Simulation summary

molybdenite (molybdenum disulfide) [P6_3/mmc], C substitutional on S paired with a Cl substitutional on S, 2H polytype, at the measured lattice, charge -1, atom: Mo with 1 C at 1.99 Å, 4 S at 2.40 to 2.42 Å and 1 Cl at 2.56 Å, 2.0 Å from the defect by PBEsol ΔSCF on r2SCAN geometries (remark: such values missed their lab check, which had only other elements) → ΔE_B(Mo 3d) relative to the perfect crystal -0.48 eV
bixbyite In2O3 [Ia-3], C on O's site next to Mo on In's site, charge +1, on the In site with 6 O at 2.13 to 2.23 Å, atom: Mo with 1 C at 1.78 Å and 5 O at 1.95 to 2.43 Å, part of the defect by PBEsol ΔSCF on r2SCAN geometries (remark: such values missed their lab check, which had only other elements; less sure, as charge may have moved towards the hole) → Mo 3d BE shift referenced to the molybdenum-on-indium defect with charge +3 -2.51 eV